Computed values

Calculations on GaHO₃Sr₂ in I4mm, no. 107 with AFQMC yield a cohesive energy per atom of 4.637 eV per atom.
With AFQMC, we obtain for RbNa2H3 in Immm a cohesive energy per atom of 1.958 eV per atom.
With AFQMC, we obtain for Al₂As₃B₂P in Cm, no. 8 a cohesive energy per atom of 4.152 eV per atom.
Calculations on KAsF4 in C2 with AFQMC yield a cohesive energy per atom of 3.731 eV per atom.